crystal; symmetry; system; method; remark; result
BeGeN2; Pna21; (010) surface, ending in BeGeN2 over BeGeN2, from the bulk band edges; r2SCAN; -; conduction band minimum below the vacuum level 2.28 eV
MgCdSi2P4; I-4; Li_Cd defect; r²SCAN with HSE06 band edges; further charges may be stable; "number of unpaired spins in charge state 0 1; number of unpaired spins in charge state -1 0.00"
zircon-type ScPO4; I41/amd; C on O's site; HSE06; further charges may be stable; "E(−1/0) - E_VBM 3.70 eV; E_CBM - E(−1/0) 2.99 eV; E(−2/−1) - E_VBM 4.78 eV; E_CBM - E(−2/−1) 1.92 eV"
GaS; P-6m2; F_S defect, on the 2i site with fractional coordinates 2/3, 1/3, 0.15; HSE06; -; "E(0/+1) - E_VBM 1.28 eV; E_CBM - E(0/+1) 1.12 eV; E(−1/0) - E_VBM 1.41 eV; E_CBM - E(−1/0) 0.99 eV"
BiSb3Te6; Cm; Pb_Bi defect; r²SCAN+rVV10 with HSE06 band edges; -; "E(−1/0) - E_VBM 0.00 eV; E_CBM - E(−1/0) 0.52 eV"
LaGaTe2; P21/m; As_Te defect, 2e site (0.72, 0.25, 0.93); HSE06; further charges may be stable; "E(−1/+1) - E_VBM 0.21 eV; E_CBM - E(−1/+1) 1.31 eV"
TiSe; Pnma; -; r2SCAN; -; nearest-neighbour Ti–Se distance 2.53 Å
wurtzite GaN; P63mc; F on N's site next to F on N's site; HSE06; -; "E(+2/+4) - E_VBM 1.31 eV; E_CBM - E(+2/+4) 1.89 eV; E(0/+2) - E_VBM 2.58 eV; E_CBM - E(0/+2) 0.62 eV"
SiO2; Cc; N_O defect, 4a position with (x, y, z) = (0.44, 0.44, 0.02); r²SCAN with HSE06 band edges; -; emission linewidth at 300 K for hole capture by the -1 charge state 0.86 eV
ordered Cd0.5Zn0.5O; Pna21; Al_Zn defect; HSE06; -; "E(0/+1) - E_VBM 1.58 eV; E_CBM - E(0/+1) 0.02 eV"
Mg3V2O8; R-3m; Al on Mg's site; r²SCAN with HSE06 band edges; -; "number of unpaired spins in charge state +1 0.00; number of unpaired spins in charge state 0 1"
CsV(SO4)2 (0001); P-3; half a layer of Cs termination above O, from the bulk band edges; HSE06; -; conduction band minimum below the vacuum level 1.89 eV
AgZn2GaSe4; I-42m; V_Ag defect; DD-RSH-CAM; further charges may be stable; "E(−1/+1) - E_VBM 0.38 eV; E_CBM - E(−1/+1) 2.00 eV"
MgGeTeO6; P-31c; Mg on Ge's site; r²SCAN with HSE06 band edges; -; "no-phonon line energy for electron trapping by the defect in charge state -1 2.28 eV; reorganization energy for electron capture by the q = -1 defect 1.29 eV; average phonon energy ⟨ħω⟩ for electron trapping at a defect of charge -1 61 meV; Huang–Rhys factor (lower bound) for electron capture in the -1 charge state 21.1; classical electron capture barrier ΔE_b (initial charge -1) 0.19 eV; PL band maximum ħω_max for radiative capture of a CBM electron in charge state -1 1.00 eV"
TlAg2RuBr8; P2/m; -; r²SCAN+rVV10; -; Fermi-level density of states g(E_F) in the presence of SOC 0.24 per eV per atom
η2-CuAl; C2/m; dilute Ta solute; r2SCAN; it replaces Al; "heat of solution ΔH_sol at the solubility limit 2.25 eV; volume change 3.8 Å³ per solute atom"
hexagonal La2O3; P-3m1; N on O's site next to Sr on La's site; r2SCAN; -; "E_bind for N_O^{0} + Sr_La^{-1} -> (N_O-Sr_La)^{-1} (energy released on pairing) -0.01 eV; E_bind for N_O^{-1} + Sr_La^{-1} -> (N_O-Sr_La)^{-2} (energy released on pairing) -0.24 eV"
MgGa2O4 (001); P4122; half a layer of Ga termination above MgGaO4, from the bulk band edges; r2SCAN; -; ionisation energy 6.75 eV
NiAl3; Pnma; -; r2SCAN; -; nearest-neighbour Ni–Al distance 2.43 Å
Y3ONS2; C2/m; V_Y defect, 4i position, fractional coordinates 0.2, 0, 0.67; HSE06; -; "E(−3/−2) - E_VBM 1.86 eV; E_CBM - E(−3/−2) 1.37 eV"
MgHgCd2Se4; I-42m; V_Cd defect; HSE06; further charges may be stable; "E(0/+2) - E_VBM 0.58 eV; E_CBM - E(0/+2) 1.02 eV; E(−2/0) - E_VBM 0.85 eV; E_CBM - E(−2/0) 0.75 eV"
Ba2Se; P-3m1; -; r²SCAN+rVV10; -; "layer strain upon isolation from the bulk -3.2 %; bulk layer spacing d 7.82 Å; minimum interlayer atom–atom distance 4.80 Å"
SrCu2O4; I41/a; N_O defect; r²SCAN with HSE06 band edges; further charges may be stable; "number of unpaired spins in charge state +2 1; number of unpaired spins in charge state 0 1"
CdGa4As4S; R3m; C_As defect, 3a site at x = 0, y = 0, z = 0.25, growth conditions giving the lowest defect formation energy; r²SCAN with HSE06 band edges; -; formation energy (E_F = E_g/2) 1.41 eV